Computed values

Task: estimate the PBEsol result for Ba2SrNBi [P4/mmm].
Answer: lowest zone-center optical phonon frequency (negative if imaginary) -65.28 cm^-1

Q: What does PBEsol give for GePb2 [P3m1]?
A: The elastic stiffness coefficient c33 is 62.46 GPa, the elastic stiffness coefficient c44 is 11.38 GPa, the isotropic Poisson ratio (VRH) is 0.355, the aggregate compressional wave velocity V_P is 2.580 km/s, the speed of sound (shear waves, polycrystal) is 1.222 km/s and the θ_D from the mean sound velocity is 125.6 K.

Task: estimate the PET-OMAD-S (machine-learned potential) result for La6Ga2NO [Fm-3m].
Answer: aggregate compressional wave velocity V_P 3.842 km/s, speed of sound (shear waves, polycrystal) 1.928 km/s and θ_D from the mean sound velocity 219.9 K

Task: estimate the r²SCAN result for KBrCl2 [R-3m] (+3% shear strain between [1-100] and [0001]).
Answer: static dielectric constant ε_0 6

Q: What does PBEsol give for ScHfTi2O4 [P2/m]?
A: The near-Fermi-level density of states (DOS, window half-width ≈ 0.2 eV) is 0.492 states/eV per atom, the shear modulus (VRH average) is 73.80 GPa, the E_Hill is 199.6 GPa, the isotropic Poisson ratio (VRH) is 0.352, the aggregate compressional wave velocity V_P is 6.459 km/s and the speed of sound (shear waves, polycrystal) is 3.083 km/s.

Q: What does PBEsol give for LaFeGe [I41md] (remark: not the ground state)?
A: The lowest zone-center optical phonon frequency (negative if imaginary) is 66.46 cm^-1.

Task: estimate the r²SCAN result for MgLaNO [P4/mmm] (remark: doubtful).
Answer: direction-averaged hole mass m_h (harmonic mean) 0.662 m_0

Task: estimate the r²SCAN+SOC result for VIr [Pm-3m].
Answer: near-Fermi-level density of states (DOS, window half-width ≈ 0.2 eV) 1.017 states/eV per atom, max. atomic spin moment m_s 1.482 μB and largest magnitude of the atomic orbital moment μ_L 0.052 μB

Q: What does SevenNet-0 (machine-learned potential) give for Sr3PbTe4 [P4/mmm]?
A: The elastic stiffness coefficient c44 is 9.98 GPa, the isotropic Poisson ratio (VRH) is 0.284, the aggregate compressional wave velocity V_P is 3.088 km/s, the speed of sound (shear waves, polycrystal) is 1.696 km/s and the θ_D from the mean sound velocity is 167.9 K.

Q: What does GFN1-xTB (tight binding) give for In3Al2P5 [I-4m2] (-1% biaxial strain in the (001) plane)?
A: The strain energy per atom is 1.234 meV per atom and the avg. in-plane stress (+ = tension) is -0.807 GPa.

Q: What does r²SCAN give for BaSnF6 [R-3m] (-1% uniaxial strain along [11-20])?
A: The lowest zone-center optical phonon frequency (negative if imaginary) is -56.31 cm^-1, the mean electronic dielectric constant ε_∞ is 2.284 and the isotropically averaged refractive index n(λ → ∞) is 1.511.

Task: estimate the PBEsol result for ScAl5N6 [P31m].
Answer: static dielectric constant ε_0 10

Task: estimate the HSE12s result for InGa4Sb5 [R3m] (at 1.5 GPa).
Answer: calculated E_g (direct) 0.667 eV

Task: estimate the HSE06 result for TaCrIr10 [C2/m].
Answer: near-Fermi-level density of states (DOS, window half-width ≈ 0.4 eV) 0.538 states/eV per atom, spin polarization P close to the Fermi level 16.97 % and max. atomic spin moment m_s 3.003 μB

Task: estimate the PBEsol result for GdSiO [C2/m] (remark: doubtful).
Answer: electron effective mass m* 0.49 m_0

Q: What does r²SCAN give for CaPtH2 [R-3m]?
A: The direction-averaged hole mass m_h (harmonic mean) is 0.336 m_0.

Task: estimate the HSE06 result for MgTl2SiSe4 [I-42m] (+1% biaxial strain in the (001) plane).
Answer: lattice strain Δd/d_0 of the (001) planes -0.325 %

Q: What does rVV10 give for solid hydrogen peroxide (HO) (at 4 GPa)?
A: The lowest zone-center optical phonon frequency (negative if imaginary) is 119.3 cm^-1.

Task: estimate the LAK result for In4AlP4Sb [R3m].
Answer: electron effective mass m* 0.11 m_0

Task: estimate the r²SCAN+D3(BJ) result for CdZn4Se2Te3 [R3m].
Answer: electron effective mass m* 0.13 m_0

Task: estimate the PBEsol0 result for aluminium tantalate [Cmmm] (on the lattice of GaTaO4).
Answer: calculated E_g (direct) 4.146 eV

Task: estimate the rMS-RPBEl result for Zn5AuCu2 [I4/mmm] (remark: doubtful: it includes the strain energy of another functional's geometry).
Answer: ΔH_f -0.1 eV per atom

Task: estimate the PBEsol result for Ta2W2Cu [I4/mmm].
Answer: elastic stiffness coefficient c33 303.6 GPa, elastic stiffness coefficient c44 100.1 GPa, isotropic Poisson ratio (VRH) 0.342, aggregate compressional wave velocity V_P 4.633 km/s, speed of sound (shear waves, polycrystal) 2.270 km/s and θ_D from the mean sound velocity 303.4 K

Task: estimate the vdW-DF result for CsNaZn2P2 [P-3m1].
Answer: electron effective mass m* 0.12 m_0